compound	system	functional	remark	dissociation energy D_0 [eV]
gas-phase dissociation MoCl4(thf)2⁺ → MoCl4(thf) + THF⁺	thf: tetrahydrofuran	ωB97M-V//ωB97X-D3(BJ)	not checked against measurements; far from the other functionals	2.38